Computed values

Crystal; Case; Functional; Remark; Energy of the transition state relative to the neutral dangling bond alone, H2 in the gas and an electron at the conduction edge of 4H-SiC [eV]
threefold-coordinated C atom (Si_3≡C•) near the interface of SiO2 on polar 4H-SiC faces; 0.8 Å into the 4H-SiC from interface 2, the C face, (000-1), of 4H-SiC against SiO2, total charge -1, reaction: C-H + H in a bond of the channel → bare C + H2; DFT-r2SCAN; "one path at one site in one model; the bonds that change differ from those named; an end point may not be fully relaxed; a higher saddle may be missing; more than one step, with one saddle converged; the same calculation in HSE06 missed its lab check"; 1.72